We ran HSE06 on Ti3WPd2 in Cmmm and found that its density of states within about 0.2 eV of the Fermi level is 0.712 states/eV per atom.
We ran LDA on plattnerite (PbO2) (biaxial ε_∥ = +1.2%, (100) plane) and found that its lowest optical phonon at the zone centre (negative if imaginary) is 52.03 cm⁻¹.
When InMoO4F in C2/m (-3% [001] uniaxial strain) is calculated with SCAN+rVV10, the computed band gap is 4.36 eV.
When SiGe3 in I-42d is calculated with PBEsol, the volume is 22.0 Å³/atom.